Calculations on one Cl atom replacing one O atom in a-InGaZnO4 at a reduced density of 4.75 g/cm³ (at an O site originally bonded to Zn at 1.95 Å, Zn at 2.00 Å, Zn at 2.05 Å, In at 2.06 Å) with HSE06 hybrid DFT (remark: a learned potential made the glass; not checked against measurements; one site in one model; includes a lasting rearrangement of the glass) yield a transition level below conduction band (+1/-1) of -0.14 eV.